Calculated properties

compound; symmetry; method; result
Pb₂HgSSe₂; #107; v2-sregTM; near-Fermi-level density of states (DOS, window half-width ≈ 0.2 eV) 0.136 states/eV per atom
Nb-V-Cr compound Nb₂VCr; #123; r²SCAN; lowest zone-centre optic mode frequency (negative when imaginary) 108.6 cm-1